Within HSE06 hybrid DFT, a N3≡Ga• dangling bond near the Si3N4/GaN polar-face interfaces (0.6 Å into the GaN from interface 1, the Ga face, (0001), of GaN against Si3N4, total charge 0, reaction: Ga-H + HF → Ga-F + H2) (remark: one path at one site in one model; not checked against measurements) is found to have an activation energy of the reverse reaction of 0.87 eV.

The etch step *Hf + *OH + HF(g) → *Hf-F + H2O(g) (HF turning OH into H2O) on aminated monoclinic-phase HfO2(001) whose surface holds 3.8 bridging NH2 and 3.8 bridging OH per nm² (simulation cell with a 1.06 nm² cross-section parallel to the surface) was studied in ωB97M-V//r2SCAN+rVV10 (remark: not checked against measurements; other bonds change too; the surface is metastable, as it has a lower form), where its reverse barrier from the adsorbed products equals 0.42 eV and its highest overall barrier between any state and a later state, with the desorption step counted equals 0.37 eV.

Ge DB with Ge_2O backbonding near the GeO2/Ge(001) interface (0.9 Å into the Ge from interface 1, total charge 0, reaction: Ge-H + H2O → Ge-OH + H2) was studied in r2SCAN+rVV10 (remark: one path at one site in one model; an end point may not be fully relaxed; more than one step, with one saddle converged; the products have a lower arrangement; not checked against measurements), where its activation energy of the reverse reaction equals 0.50 eV.

Within rev-vdW-DF2//r2SCAN+rVV10, the reaction O-H* + SiH2(NEt2)2 → O-SiH2(NEt2)* + HNEt2 (first ligand exchange) on amorphous SiO2 with 4.1 OH groups per square nanometer (cell cross-section 1.45 nm² parallel to the surface) (remark: r2SCAN+rVV10 missed its lab check on barriers; a higher saddle may lie on the way; one patch of a glass that a learned potential made; the by-product is still bonded) is found to have a reverse barrier from the adsorbed products of 0.12 eV.

a near-interface Ga dangling bond with three N back-bonds at Al2O3/Al0.25Ga0.75N(0001) (0.9 Å into the Al0.25Ga0.75N from interface 1, the Ga face, (0001), of Al0.25Ga0.75N against Al2O3, total charge 0, reaction: Ga• + HF → Ga-F + H) was studied in HISS (remark: one path at one site in one model; the released atom ends up bonded, not free; not checked against measurements), where its activation energy of the reverse reaction equals 0.70 eV.

The etch step (*Ge)SiCl3 + *Ge-Cl → *Ge-*Ge + SiCl4(g) (SiCl4 leaving, with a neighbour's Cl; once the site has reacted with 2 Cl2; Ge in place of three of the site's Si neighbours) on Si(100)-(2×1) slab fully Cl-capped at the dimers, one Cl per dimer atom (simulation cell with a 1.18 nm² cross-section parallel to the surface) was studied in rev-vdW-DF2//r2SCAN+rVV10 (remark: r2SCAN+rVV10 missed its lab check on barriers; includes the strain of a crowded layer; other bonds change too), where its reverse barrier from the adsorbed products equals 1.49 eV.

The reaction SiH2Cl* → SiH2* + Cl* (decomposition of an adsorbed fragment; the group's Cl moves to a surface Si atom that is three or more bonds from its site, and its Si atom bonds to a surface Si atom that is two bonds from its site) at the two atoms of one dimer (Si-SiH2Cl and Si-Cl) on otherwise clean Si(001)-2×1 with one P atom in the nearest top site of the same kind that isn't bonded to the site (cell cross-section 2.36 nm² parallel to the surface) was studied in r2SCAN+rVV10 (remark: this method missed its lab check on barriers; a state with two lone dangling bonds may have a lower, spin-polarized form; its electronic state is in doubt), where its reverse reaction barrier equals 1.28 eV.

Within HSE06-D3(BJ)//r2SCAN+rVV10, the reaction N-H* + Si2Cl6 → N-Si(SiCl3)Cl2* + HCl (first ligand exchange; SiCl3 = trichlorosilyl) on NH2/NH-terminated β-Si3N4(0001) (6.0 NH2 nm⁻², 6.0 NH nm⁻²) (cell cross-section 1.50 nm² parallel to the surface) (remark: r2SCAN+rVV10 missed its lab check on barriers; other bonds change too) is found to have a reverse barrier from the adsorbed products of 1.18 eV and an energetic span δE, max(E_j − E_i) with state j after state i, desorption included of 0.96 eV.

an O vacancy near the interface of amorphous HfO2 on amorphous In3GaZn2O8 (0.5 Å into the amorphous In3GaZn2O8 from interface 2, total charge 0, reaction: the O vacancy + H2 → 2 H on its cations) was studied in r2SCAN+rVV10 (remark: one path at one site in one model; may include a change elsewhere in the stack; a lower spin state wasn't relaxed; not checked against measurements), where its activation energy of the reverse reaction equals 1.06 eV.

Within r2SCAN meta-GGA, a threefold-coordinated As with a dangling bond, bonded to one As, one Ga and one In, near the interface of Al2O3 on the As-terminated In0.5Ga0.5As(001) surface (1.4 Å into the In0.5Ga0.5As from interface 2, the lower As-terminated (001) face of In0.5Ga0.5As against Al2O3, total charge 0, reaction: among the atoms of As• + H2O, a step that breaks O-H and forms As-H) (remark: one path at one site in one model; a more direct path may be much lower; not checked against measurements) is found to have an activation energy of the reverse reaction of 0.32 eV.

an N dangling bond (backed by two Si) near the interface of Si3N4 on Si(001) (3.1 Å into the amorphous Si3N4 from interface 1, total charge 0, reaction: N• + H2 → N-H + H) was studied in HISS (remark: one path at one site in one model; the products have a lower arrangement; not checked against measurements), where its activation energy of the reverse reaction equals 0.75 eV.

an O vacancy near the interface of amorphous SiO2 on amorphous InGaZnO4 (model 2) (0.4 Å into the amorphous SiO2 from interface 1, total charge +1, reaction: H in the O vacancy → the vacancy + H on a nearby anion) was studied in HSE06 hybrid DFT (remark: one path at one site in one model; an end point may not be fully relaxed; may include a change elsewhere in the stack; more than one step, with one saddle converged; the products have a lower arrangement; not checked against measurements), where its activation energy of the reverse reaction equals 0.21 eV.

Si_3≡Si• near SiO2 on Si0.75Ge0.25(001) strained to the Si lattice (0.8 Å into the Si0.75Ge0.25 from interface 2, total charge -1, reaction: Si-H + H in a bond of the channel → bare Si + H2) was studied in HISS (remark: one path at one site in one model; the bonds that change differ from those named; the products have a lower arrangement; the same calculation in HSE06 missed its lab check), where its activation energy of the reverse reaction equals 0.62 eV.

Within r2SCAN+rVV10, a near-interface N dangling bond back-bonded to two Si and one Ga for Si3N4 on polar Al0.25Ga0.75N faces (1.1 Å into the amorphous Si3N4 from interface 1, the metal face, (0001), of Al0.25Ga0.75N against Si3N4, total charge 0, reaction: N-H + H′2 → N-H′ + HH′) (remark: one path at one site in one model; an end point may not be fully relaxed; more than one step, with one saddle converged; not checked against measurements) is found to have an activation energy of the reverse reaction of 1.82 eV.

Within HSE06 hybrid DFT, an O vacancy near the interface of HfO2/SiO2 on Si(001) (0.3 Å into the Si from interface 1, the upper (001) face of Si against SiO2, total charge +1, reaction: Si-H-Si → Si-Si + H on a nearby anion) (remark: one path at one site in one model; the products have a lower arrangement; not checked against measurements) is found to have an activation energy of the reverse reaction of 1.45 eV and an energy difference between final and initial states, E_f − E_i of 0.72 eV.

a dangling bond on an In atom bonded to two P and one O, close to the interface of In-terminated InP(001) with Al2O3 (0.4 Å into the InP from interface 2, the lower cation-terminated (001) face of InP against Al2O3, total charge 0, reaction: In• + H2O → In-OH + H) was studied in HSE06 hybrid DFT (remark: one path at one site in one model; the released atom ends up bonded, not free; the products have a lower arrangement; not checked against measurements), where its activation energy of the reverse reaction equals 0.45 eV.